{"compound": "Ga2Al3P3As2", "space_group": "Cm", "system": "-4.5% biaxial strain in the (100) plane, other dimensions held", "method": "PBE+D3", "hole eff. mass (directional harmonic avg.) [m_0]": 0.267}
{"compound": "HgIn₄MgS₈", "space_group": "No. 216", "system": "(110) in-plane biaxial strain of +4.5%", "method": "DFT (r2SCAN)", "hole eff. mass (directional harmonic avg.) [m_0]": 0.926, "total energy per atom referenced to zero strain [meV/atom]": 34.77, "average in-plane stress (tensile positive) [GPa]": 5.176}
{"compound": "O₆PbPt₂Sr", "space_group": "No. 187", "method": "DFT (PBEsol)", "remark": "doubtful", "hole eff. mass (directional harmonic avg.) [m_0]": 2.052}
{"compound": "GeSi2N4", "space_group": "P21/m", "system": "-1% biaxial strain in the (010) plane", "method": "DFT (PBEsol)", "hole eff. mass (directional harmonic avg.) [m_0]": 1.066}
{"compound": "OsSb2", "space_group": "Pnnm", "system": "+1% uniaxial strain along [100]", "method": "GLLB-SC", "hole eff. mass (directional harmonic avg.) [m_0]": 0.383}
{"compound": "GePt₂SiTi₂", "space_group": "No. 115", "method": "PW91", "hole eff. mass (directional harmonic avg.) [m_0]": 0.712, "G_Hill [GPa]": 62.33, "modulus of elasticity (Hill average) [GPa]": 166.4, "C11 [GPa]": 262.8, "C12 [GPa]": 98.57}
{"compound": "GdVO4", "space_group": "I41/amd", "system": "+2% biaxial strain in the (110) plane", "method": "LAK", "hole eff. mass (directional harmonic avg.) [m_0]": 5.112, "max. atomic spin moment ms [μB]": 6.702}
{"compound": "AlB4N5", "space_group": "R3m", "system": "+2% biaxial strain in the (10-10) plane, other dimensions held", "method": "GFN1-xTB (tight binding)", "hole eff. mass (directional harmonic avg.) [m_0]": 2.693, "total energy per atom referenced to zero strain [meV/atom]": 12.21, "average in-plane stress (tensile positive) [GPa]": 13.44}
{"compound": "LiNbO3-type magnesium metasilicate", "system": "(0001) in-plane biaxial strain of +1.2%", "method": "WC", "hole eff. mass (directional harmonic avg.) [m_0]": 1.782}
{"compound": "GaAl2N3", "space_group": "P3m1", "system": "+1% biaxial strain in the (0001) plane", "method": "optB88-vdW", "hole eff. mass (directional harmonic avg.) [m_0]": 0.753}
{"compound": "ordered Mg₀.₅Hg₀.₅S", "space_group": "No. 160", "method": "DFT (PBE)", "hole eff. mass (directional harmonic avg.) [m_0]": 0.599}
{"compound": "kochkarite (Bi₄PbTe₇)", "system": "[112̄0] axis strained uniaxially by +2.4%", "method": "GLLB-SC", "hole eff. mass (directional harmonic avg.) [m_0]": 0.095}
{"compound": "AgGa₂LiS₄", "space_group": "No. 121", "method": "PBEsol+D3", "hole eff. mass (directional harmonic avg.) [m_0]": 0.815}
{"compound": "ordered Mg₀.₅Zn₀.₅Se", "space_group": "No. 31", "method": "WC", "hole eff. mass (directional harmonic avg.) [m_0]": 0.372, "G_Hill [GPa]": 18.05, "modulus of elasticity (Hill average) [GPa]": 48.83}
{"compound": "potassium metaplumbate (K₂PbO₃)", "space_group": "No. 63", "method": "DFT (PBEsol)", "remark": "doubtful", "hole eff. mass (directional harmonic avg.) [m_0]": 2.073}
{"compound": "HfO₈Ti₂Zr", "space_group": "No. 6", "system": "[001] axis strained uniaxially by -1%", "method": "DFT (PBEsol)", "remark": "doubtful", "hole eff. mass (directional harmonic avg.) [m_0]": 2.646}